First-principles data

formula & case & functional & remark & result \\
\hline
gaseous NbH & name: niobium monohydride & binary-encounter-Bethe (BEB) theory on G0W0 levels//ωB97X-D3(BJ) & not checked against measurements & total electron-impact ionization cross section at 8 eV 0.301 Å²; total electron-impact ionization cross section at 10 eV 1.39 Å²; total electron-impact ionization cross section at 12 eV 2.68 Å²; total electron-impact ionization cross section at 15 eV 4.23 Å²; total electron-impact ionization cross section at 20 eV 5.93 Å²; total electron-impact ionization cross section at 30 eV 7.48 Å² \\
inward diffusion of O at the Co/Si-terminated CoSi2(110) surface & 1.2 O atoms/nm², from its most stable site on the surface to that up to 2.15 Å deep & rev-vdW-DF2 + harmonic transition-state theory & not checked against measurements; a lower route may have been missed & log₁₀ rate constant (s⁻¹) at 200 °C -21.5; log₁₀ rate constant (s⁻¹) at 300 °C -15.5; log₁₀ rate constant (s⁻¹) at 400 °C -11.3 \\
gas-phase dissociative electron attachment e⁻ + BCl2(NEt2) → BCl(NEt2) + Cl⁻ & - & CCSD(T)//ωB97X-D3(BJ) & not checked against measurements & thermochemical threshold at 0 K 1.63 eV \\
gas-phase conversion of SiHCl$_3$ to SiHBrCl$_2$ via protonolysis by HBr with release of HCl & - & CCSD(T)//ωB97X-D3(BJ) & the same calculation in ωB97M-V missed its lab check on activation energies; its basis overbinds saddles with such heavy atoms, so the barrier is probably too low & singlet TS enthalpy relative to isolated reactants (T = 298 K) 163.5 kJ/mol \\